Sc3Ga2B4Al3N12 in P3 by GGA-PBEsol -> electron band mass 0.72 mₑ
In2SnSiO7 in No. 8 by LAK -> electron band mass 0.31 mₑ
HfSn3Si2Ge2O16 in No. 25 by vdW-DF-cx -> electron band mass 0.26 mₑ
MgZn3O4 in Cm by r²SCAN -> electron band mass 0.25 mₑ